Computed values

Mg2Cu2GaAl (Ama2) | r²SCAN | magnetization M 0.00 μ_B/atom
KSn2H (P3m1) | r2SCAN+rVV10 | magnetization M 0.00 μ_B/atom
silver zinc iodide (No. 70) | r2SCAN+D4 | magnetization M 0.00 μ_B/atom
Tl2Bi3Cu3S7 (No. 8) | r²SCAN | magnetization M 0.00 μ_B/atom
cobalt monogermanide (No. 62) | r²SCAN | magnetization M 0.00 μ_B/atom
Sr2ZnBeF8 (No. 82) | r2SCAN+rVV10 | magnetization M 0.00 μ_B/atom
Ba2MgZn2 (No. 127) | PBEsol | magnetization M 0.00 μ_B/atom
TiMoB4 (No. 71) | r²SCAN | magnetization M 0.00 μ_B/atom
La2RhPtH (No. 38) | r2SCAN+rVV10 | magnetization M 0.00 μ_B/atom
Ca2ErCu3 (No. 38) | PBEsol (remark: 4f moments left out) | magnetization M 0.00 μ_B/atom
KThPt2 (No. 59) | r2SCAN+rVV10 | magnetization M 0.00 μ_B/atom
NdTb2Ni2 (No. 12) | r²SCAN (remark: 4f moments left out) | magnetization M 0.00 μ_B/atom
BaPt3 (No. 141) | r²SCAN | magnetization M 0.00 μ_B/atom
PdSn7F32 (No. 123) | optB86b-vdW | magnetization M 0.00 μ_B/atom
LuSbTe (No. 129) | r2SCAN+rVV10 | magnetization M 0.00 μ_B/atom
LuSeF (No. 59) | r2SCAN+rVV10 | magnetization M 0.00 μ_B/atom